Calculated properties

VFeAs2 [No. 11] was studied in r2SCAN, where its ρ equals 6.99 g/cm^3, its cohesive energy equals 4.12 eV per atom and its total density of states (TDOS) at E_F equals 0.492 per eV per atom.
Within PBE, SrRu2Si2 [No. 139] is found to have a magnetic moment per atom of 0.0 μB per atom.
Within r2SCAN, double perovskite Sr2AlTaO6 [No. 225] is found to have a magnetic moment per atom of 0.0 μB per atom.
Within r2SCAN, SrAl2S4 [No. 82] is found to have a ρ of 2.63 g/cm^3, an E_hull (compound itself excluded from the hull) of 61 meV atom⁻¹ and a cohesive energy of 4.61 eV per atom.